formula  space group  case  experiment  method  remark  result
Be1 Se2 Sn1  R$\bar{3}$m, no. 166  -  -  GGA-PBEsol  -  ρ$_{calc}$ 5.948 g/cc; avg. NN distance r$_{NN}$ 2.616 Å; lattice constant a 3.729 Å; unit-cell edge length c 19.87 Å; average Be-site bond length (6 nearest neighbors) 2.498 Å
Hg3 Mg1 O6 Zn2  P3m1, no. 156  -  -  rVV10  -  ρ$_{calc}$ 7.870 g/cc; avg. NN distance r$_{NN}$ 2.062 Å; lattice constant a 3.402 Å; unit-cell edge length c 17.95 Å; average Hg-site bond length (3 nearest neighbors) 2.276 Å
SnWS5  I4mm  -  -  GGA-PBEsol  -  ρ$_{calc}$ 3.710 g/cc; avg. NN distance r$_{NN}$ 2.314 Å; lattice constant a 5.917 Å; unit-cell edge length c 11.83 Å; average S-site bond length (2 nearest neighbors) 2.569 Å
Ge1 Ir1 Ni3 Si3  Pm, no. 6  -  -  GGA-PBE  -  ρ$_{calc}$ 8.228 g/cc; avg. NN distance r$_{NN}$ 2.340 Å; lattice constant a 5.282 Å; unit cell dimension b 3.410 Å; unit-cell edge length c 5.885 Å; interaxial angle β in the conventional cell 90.11 °
Al1 Bi1 La2 O6  P4/mmm, no. 123  -  -  GGA-PBEsol  -  ρ$_{calc}$ 7.280 g/cc; avg. NN distance r$_{NN}$ 2.113 Å; lattice constant a 4.156 Å; unit-cell edge length c 8.054 Å; average Bi-site bond length (6 nearest neighbors) 2.138 Å
alpha-cristobalite-like CO$_{2}$  -  -  CO2 (solid, Pa-3): density 1.562 g/cm³ (194.65 K, dry ice)  GGA-PBEsol  -  ρ$_{calc}$ 3.219 g/cc; avg. NN distance r$_{NN}$ 1.374 Å; lattice constant a 4.029 Å; unit-cell edge length c 5.596 Å; average C-site bond length (4 nearest neighbors) 1.396 Å
Pb13Si3  P3m1  -  -  GGA-PBEsol  -  ρ$_{calc}$ 7.959 g/cc; avg. NN distance r$_{NN}$ 2.846 Å; lattice constant a 4.639 Å; unit-cell edge length c 31.09 Å; average Pb-site bond length (4 nearest neighbors) 2.927 Å
AlBAsSb  Pmm2  -  -  r2SCAN meta-GGA  -  ρ$_{calc}$ 4.672 g/cc; avg. NN distance r$_{NN}$ 2.299 Å; lattice constant a 3.810 Å; unit cell dimension b 3.859 Å; unit-cell edge length c 5.667 Å; average Al-site bond length (4 nearest neighbors) 2.512 Å
Ag1 Ga4  Ccce, no. 68  -  -  GGA-PBEsol  -  ρ$_{calc}$ 7.018 g/cc; avg. NN distance r$_{NN}$ 2.627 Å; lattice constant a 5.456 Å; unit cell dimension b 11.96 Å; unit-cell edge length c 5.609 Å; average Ag-site bond length (8 nearest neighbors) 2.683 Å
Ga1 N1  P$\bar{6}$m2, no. 187  -  Ga1 N1 (hexagonal, P63mc): density 6.1 g/cm³ (293 K)  GGA-PBEsol  -  ρ$_{calc}$ 6.980 g/cc; avg. NN distance r$_{NN}$ 2.157 Å; lattice constant a 2.942 Å; unit-cell edge length c 2.658 Å; minimum distance from Ga to any other atom 2.157 Å
O6 Pb1 Sc2 Sr1  P4/mmm, no. 123  -  -  GGA-PBEsol  -  ρ$_{calc}$ 5.837 g/cc; avg. NN distance r$_{NN}$ 2.208 Å; lattice constant a 4.086 Å; unit-cell edge length c 8.193 Å; average Pb-site bond length (12 nearest neighbors) 2.932 Å
C2 Si1 Ti2 V1  P6$_{3}$mc, no. 186  -  -  GGA-PBE  -  ρ$_{calc}$ 4.779 g/cc; avg. NN distance r$_{NN}$ 2.167 Å; lattice constant a 3.027 Å; unit-cell edge length c 17.41 Å; average V-site bond length (3 nearest neighbors) 2.038 Å
Hf2N2ClBr  Pmm2  -  -  PBE+D3(BJ)  -  ρ$_{calc}$ 6.903 g/cc; avg. NN distance r$_{NN}$ 2.302 Å; lattice constant a 3.514 Å; unit cell dimension b 4.112 Å; unit-cell edge length c 8.330 Å; average Hf-site bond length (4 nearest neighbors) 2.125 Å
Ga2 In1 P3  P6$_{3}$mc, no. 186  -  -  r2SCAN meta-GGA  -  ρ$_{calc}$ 4.359 g/cc; avg. NN distance r$_{NN}$ 2.392 Å; lattice constant a 3.946 Å; unit-cell edge length c 19.61 Å; average P-site bond length (4 nearest neighbors) 2.430 Å
cubic BaZrO$_{3}$  -  -  density 6.23 g/cm³ (cubic perovskite, theoretical density), a = 4.193 Å (cubic perovskite)  GGA-PBE  -  ρ$_{calc}$ 6.077 g/cc; avg. NN distance r$_{NN}$ 2.289 Å; lattice constant a 4.228 Å; average Zr-site bond length (6 nearest neighbors) 2.114 Å
Bi1 Sb1 Se3  P2$_{1}$/m, no. 11  -  -  PBE+D3(BJ)  -  ρ$_{calc}$ 6.897 g/cc; avg. NN distance r$_{NN}$ 2.820 Å; lattice constant a 7.085 Å; unit cell dimension b 4.083 Å; unit-cell edge length c 9.734 Å; interaxial angle β in the conventional cell 103.9 °
Cu2 Ni1  Fm$\bar{3}$m, no. 225  -  -  GGA-PBE  -  ρ$_{calc}$ 7.447 g/cc; avg. NN distance r$_{NN}$ 2.378 Å; lattice constant a 5.493 Å; average Cu-site bond length (4 nearest neighbors) 2.378 Å
spinel ZnCo$_{2}$S$_{4}$  -  +3% uniaxial deformation along [001]  -  GGA-PBEsol  -  ρ$_{calc}$ 4.783 g/cc; avg. NN distance r$_{NN}$ 2.247 Å; shortest S–neighbor distance in the first coordination shell 2.233 Å; maximum distance from S to its first-shell neighbors 2.328 Å; mean strain normal to the load axis -0.951 %
ScGaAl2O6  R3  -  -  GGA-PBE  -  ρ$_{calc}$ 4.453 g/cc; avg. NN distance r$_{NN}$ 1.928 Å; lattice constant a 5.032 Å; unit-cell edge length c 13.50 Å; average Sc-site bond length (6 nearest neighbors) 2.120 Å
Nb1 Re2 Zr1  C2/m, no. 12  -  -  r2SCAN meta-GGA  -  ρ$_{calc}$ 13.77 g/cc; avg. NN distance r$_{NN}$ 2.767 Å; lattice constant a 5.622 Å; unit cell dimension b 8.998 Å; unit-cell edge length c 2.828 Å; interaxial angle β in the conventional cell 110.3 °
B1 Ga1 In2 Sb4  Pm, no. 6  -  -  GGA-PBEsol  -  ρ$_{calc}$ 5.870 g/cc; avg. NN distance r$_{NN}$ 2.513 Å; lattice constant a 6.128 Å; unit cell dimension b 4.257 Å; unit-cell edge length c 8.646 Å; interaxial angle β in the conventional cell 90.01 °
Al1 In1  R$\bar{3}$m, no. 166  -  -  GGA-PBE  -  ρ$_{calc}$ 5.284 g/cc; avg. NN distance r$_{NN}$ 3.151 Å; lattice constant a 3.166 Å; unit-cell edge length c 15.40 Å; average In-site bond length (12 nearest neighbors) 3.159 Å
F4 Mn1 Zn1  I4$_{1}$/a, no. 88  -  -  GGA-PBE  not the ground state  ρ$_{calc}$ 4.452 g/cc; avg. NN distance r$_{NN}$ 1.998 Å; lattice constant a 5.161 Å; unit-cell edge length c 10.99 Å; average Mn-site bond length (8 nearest neighbors) 2.294 Å
half-Heusler TiNiSn  -  biaxial ε$_{∥}$ = +1.5%, (001) plane  unstrained TiNiSn (AgAsMg type, F-43m): density 7.14 g/cm³ (powder, X-ray density)  GGA-PBE  -  ρ$_{calc}$ 6.969 g/cc; avg. NN distance r$_{NN}$ 2.593 Å; shortest Ni–neighbor distance in the first coordination shell 2.593 Å; maximum distance from Ni to its first-shell neighbors 2.593 Å; lattice strain Δd/d$_{0}$ of the (001) planes -0.995 %